Computed values

When Bi substituting for Al (next to 3 C) in rhombohedral Al6C3N2 [R-3m, rhombohedral] (on 1 of 18 sublattice sites) is calculated with HSE (remark: doubtful: it includes the strain energy of another functional's geometry), the substitutional energy is 7.32 eV. When Sn_Rh in Sr3InRhO6 (strontium indium rhodium oxide) [R-3c, #167] (1 of 4 replaced) is calculated with r2SCAN-L (remark: doubtful: it includes the strain energy of another functional's geometry), the substitutional energy is 0.26 eV.